{"formula": "HfNbCN", "sg": "P4/mmm", "case": "cell parameters taken from TiNbCN", "xc": "rev-vdW-DF2", "DOS within ~0.2 eV of EF [states/eV per atom]": 0.317, "mean magnitude of the group velocity on the Fermi surface [10⁵ m/s]": 8.679}